First-principles data

Y₂RhSn in #11, (010)-oriented surface, 7.7 Å thick film by TM → work function 3.41 eV
La₄BBrCl₄ in #12, (100)-oriented surface, 8.6 Å thick film by PBEsol+D3(BJ) → work function 2.96 eV
Zr2PbC in P63/mmc, (11-20) surface, 5.1 Å film by HSEsol → work function 3.24 eV
Mo3CrC4 in Imm2, (100) surface, 5.7 Å film by BLYP → work function 3.77 eV
Y₂RhAl₄Ge₂ in #139, (100)-oriented surface, 8.3 Å thick film by HSE → work function 4.01 eV
Nb₂Ni₂GeSi in #26, (010)-oriented surface, 14.2 Å thick film by r²SCAN → work function 4.14 eV
La2IrPd in Fm-3m, (110) surface, 10.1 Å film by rev-vdW-DF2 → work function 2.91 eV
Y₂ScAu in #44, (010)-oriented surface, 5.1 Å thick film by LDA → work function 3.44 eV
Y₃AuAl₃Si₂ in #189, (10-10)-oriented surface, 6.0 Å thick film by LDA → work function 3.22 eV
NbMoS₄ in #59, atomically thin sheet, 1L by LDA → work function 6.27 eV
TiPo in #194, (10-10)-oriented surface, 12.9 Å thick film by r²SCAN → work function 3.92 eV
MgPd₂Zn in #123, (110)-oriented surface, 4.2 Å thick film by vdW-DF3-opt1 → work function 4.42 eV
MgHfPtPd in #216, (110)-oriented surface, 4.6 Å thick film by r2SCAN+SOC → work function 3.97 eV
Ca₆Mg₂O in #225, (111)-oriented surface, 5.8 Å thick film by HSE → work function 3.32 eV
Ta₃C₂ in #166, (11-20)-oriented surface, 10.9 Å thick film by r²SCAN → work function 3.63 eV
TaPt2, (001) film, about 8 Å thick ({11-20} on the underlying hexagonal axes), with Nb for the outermost Ta by r²SCAN → work function 4.10 eV
ScRu₂P₂ in #139, (100)-oriented surface, 7.9 Å thick film by r2SCAN-L → work function 4.41 eV
VCu₂ in #191, (10-10)-oriented surface, 17.9 Å thick film by r²SCAN → work function 5.12 eV
MnNiP in P4/nmm, (001) surface, 11.6 Å film by GGA-PBEsol → work function 3.91 eV
Cu₈Sb in #139, (110)-oriented surface, 11.0 Å thick film by MS1 → work function 4.49 eV
LaIrAl3, (100) film, about 9 Å thick, with Ge for the outermost Al by GGA-PBEsol → work function 4.04 eV
Ti₄Ru₅Si in #123, (110)-oriented surface, 8.6 Å thick film by r²SCAN → work function 4.62 eV
Pt6Ni2Al in C2/m, (100) surface, 8.1 Å film by r2SCAN+rVV10 → work function 4.85 eV
VMo₂, (010) slab, t_film ≈ 11 Å, surface ∥ parent {110}_cubic, outermost V → Nb by r²SCAN → work function 4.63 eV